Calculated properties

Cs₂NbBr₂I₄ (I4/mmm, No. 139), neutral Nb vacancy defect, simulation box of 36 atoms / DFT (PBEsol) / D(E) averaged from about 0.4 eV below to about 0.4 eV above EF: 0.524 states/eV per atom
Zr₃Nb₂MoN₆ (P3m1, No. 156), Ta dopant on a Nb site (site 2 of 2), 1 in every 8 substituted / DFT (PBEsol) / D(E) averaged from about 0.4 eV below to about 0.4 eV above EF: 0.397 states/eV per atom
Al₄Hf₂NbC₆ (R3̄m, No. 166), vanadium dopant on a Hf site, 1 in every 8 substituted / r2SCAN meta-GGA / D(E) averaged from about 0.4 eV below to about 0.4 eV above EF: 0.184 states/eV per atom
Nb4Mo3Rh (Pmmm), Mn substituting for Mo (14-fold site), 1 in 12 / OFR2 / D(E) averaged from about 0.4 eV below to about 0.4 eV above EF: 0.676 states/eV per atom
Ti₂AlN MAX phase, Pb dopant on a Ti site, dopant: Pb, 25% / MS2 (remark: doubtful: the average over energy may be far from the value at the Fermi level itself, and can even change the other way) / D(E) averaged from about 0.4 eV below to about 0.4 eV above EF: 0.434 states/eV per atom
TaRuCoAl (F4̄3m, No. 216) / vdW-DF2 / D(E) averaged from about 0.4 eV below to about 0.4 eV above EF: 0.590 states/eV per atom / spin polarization near the Fermi level: 42.83 % / maximum local spin moment: 0.795 μB
Ti₂NbSn (Ama2, No. 40), neutral Ti vacancy defect (site 1 of 2), simulation box of 32 atoms / r2SCAN+SOC / D(E) averaged from about 0.4 eV below to about 0.4 eV above EF: 1.183 states/eV per atom
TaRuCo (P6₃/mmc, No. 194), neutral Co vacancy defect, simulation box of 36 atoms / AM05 / D(E) averaged from about 0.4 eV below to about 0.4 eV above EF: 0.739 states/eV per atom
Ag3Cu2 (R-3m), neutral Cu vacancy, 35-atom cell / r2SCAN meta-GGA / D(E) averaged from about 0.4 eV below to about 0.4 eV above EF: 0.274 states/eV per atom
SrCuO₂ (Cmcm, No. 63), Sn dopant on a Cu site, 1 in every 8 substituted / r2SCAN+rVV10 / D(E) averaged from about 0.4 eV below to about 0.4 eV above EF: 0.231 states/eV per atom
SnGe₁₁ (Cm, No. 8), Bi dopant on a Sn site, 1 in every 4 substituted / GFN1-xTB (tight binding) / D(E) averaged from about 0.4 eV below to about 0.4 eV above EF: 0.154 states/eV per atom
Cu12Al3Ge (Im-3m) / r2SCAN meta-GGA / D(E) averaged from about 0.4 eV below to about 0.4 eV above EF: 0.271 states/eV per atom / mixing enthalpy with respect to Pm3̄m Cu₃Ge and Pm3̄m Cu₃Al: 2.295 meV atom⁻¹